Simulation summary

With Vashishta (force field), we obtain for SiC (space group P3m1, trigonal) (+3% uniaxial strain along [11-20]) a lowest optical phonon at the zone centre (negative if imaginary) of 148.2 cm⁻¹.
With HSE, we obtain for In<sub>4</sub>N<sub>2</sub>PAs (space group Pm, monoclinic) a lowest optical phonon at the zone centre (negative if imaginary) of 44.13 cm⁻¹.
Calculations on ZrSnO<sub>4</sub> (space group Cmmm, orthorhombic) with r²SCAN yield a lowest optical phonon at the zone centre (negative if imaginary) of 124.1 cm⁻¹.
With r²SCAN, we obtain for CsGeTeS<sub>2</sub> (space group P1, triclinic) (on the lattice of CsSnTeS2) a lowest optical phonon at the zone centre (negative if imaginary) of 12.96 cm⁻¹, a mean electronic relative permittivity of 4.848 and a long-wavelength refractive index (mean over directions) of 2.202.